Computed values

## zinc beryllium selenide (Zn<sub>3</sub>BeSe<sub>4</sub>) [P-43m], Zn on the Se site (ZnSe)
DD-RSH-CAM results
(-1/-2) CTL above the VBM: 3.41 eV
(-1/-2) CTL below the CBM: 0.19 eV

## Sr<sub>6</sub>YAl(BO<sub>3</sub>)<sub>6</sub> [R-3], substitutional Mg on the Y site (MgY)
r2SCAN with HSE06 band edges results
remark: further charges may be stable
acceptor ionization energy (0/-1): 1.63 eV
(0/-1) CTL below the CBM: 5.19 eV

## galena (PbS) [Fm-3m], Ta interstitial (Ta<sub>i</sub>)
DD-RSH-CAM results
remark: further charges may be stable
(+2/+1) CTL above the VBM: 0.57 eV
(+2/+1) CTL below the CBM: 0.00 eV
(+1/0) CTL above the VBM: 0.57 eV
donor ionization energy (+1/0): 0.00 eV

## AgCu2Se4Ta [P-42m, #111], Sm replacing Ag
HSE06 results
remark: 4f levels left out
(+2/+1) CTL above the VBM: 0.73 eV
(+2/+1) CTL below the CBM: 1.58 eV
(+1/0) CTL above the VBM: 1.57 eV
donor ionization energy (+1/0): 0.74 eV
acceptor ionization energy (0/-1): 2.17 eV
(0/-1) CTL below the CBM: 0.14 eV

## β-Si<sub>3</sub>N<sub>4</sub>, Ge–Mg complex (GeSi–MgSi)
HSE06 results
remark: Ge_Si–Mg_Si(-2) is lower with its parts further apart
(-1/-2) CTL above the VBM: 1.51 eV
(-1/-2) CTL below the CBM: 4.26 eV

## V2Te2O9 [P21/c], Cl on O's site, site 4e at 0.19 0.64 0.95
HSE06 results
(+1/0) CTL above the VBM: 1.79 eV
donor ionization energy (+1/0): 1.44 eV

## La<sub>2</sub>Cu<sub>2</sub>O<sub>2</sub>TeS [P4mm], substitutional Zr on the La site (ZrLa), 1b site (0.5, 0.5, 0.27)
HSE06 results
(+1/0) CTL above the VBM: 1.65 eV
donor ionization energy (+1/0): 0.65 eV

## indium molybdenum oxide (In<sub>2</sub>MoO<sub>6</sub>) [P4<sub>2</sub>/mnm], H interstitial (H<sub>i</sub>)
HSE06 results
remark: further charges may be stable
(+1/0) CTL above the VBM: 2.23 eV
donor ionization energy (+1/0): 0.09 eV

## MgTe<sub>2</sub>O<sub>5</sub> [Pbcn], Mg self-interstitial (Mg<sub>i</sub>)
HSE06 results
remark: further charges may be stable
(+2/0) CTL above the VBM: 2.05 eV
(+2/0) CTL below the CBM: 1.32 eV

## wurtzite BeO [P63mc], F on O's site next to a vacancy of O
PBE0 results
remark: F_O–v_O(-2) has rearranged away from the named sites
(-1/-2) CTL above the VBM: 8.73 eV

## zinc vanadium nitride (Zn<sub>2</sub>VN<sub>3</sub>) [Cmc2<sub>1</sub>], substitutional Si on the vanadium site (Si<sub>V</sub>)
r2SCAN with HSE06 band edges results
remark: further charges may be stable
acceptor ionization energy (0/-1): 0.34 eV
(0/-1) CTL below the CBM: 2.01 eV

## K<sub>2</sub>ZrGe<sub>2</sub>O<sub>7</sub> [C2/c], Ge on the Zr site (GeZr)
HSE06 results
(+1/0) CTL above the VBM: 0.95 eV
donor ionization energy (+1/0): 4.99 eV

## SrSi<sub>7</sub>N<sub>10</sub> [Pc], N self-interstitial (N<sub>i</sub>)
HSE06 results
(-1/-3) CTL above the VBM: 3.62 eV
(-1/-3) CTL below the CBM: 1.71 eV

## Ag<sub>2</sub>Ga<sub>2</sub>TeSe<sub>3</sub> [C2], substitutional Fe on the Ga site (FeGa)
HSE06 results
acceptor ionization energy (0/-1): 0.53 eV
(0/-1) CTL below the CBM: 0.83 eV

## La2ScAlO6 [P21/c], Zr on La's site
r2SCAN with HSE06 band edges results
(+1/0) CTL above the VBM: 4.98 eV
donor ionization energy (+1/0): 0.93 eV
acceptor ionization energy (0/-1): 5.11 eV
(0/-1) CTL below the CBM: 0.80 eV
(-1/-2) CTL above the VBM: 5.64 eV
(-1/-2) CTL below the CBM: 0.27 eV

## kotoite-type Mg<sub>3</sub>(BO<sub>3</sub>)<sub>2</sub>, substitutional Si on the B site (SiB)
r2SCAN with HSE06 band edges results
(+1/-1) CTL above the VBM: 5.30 eV
(+1/-1) CTL below the CBM: 1.96 eV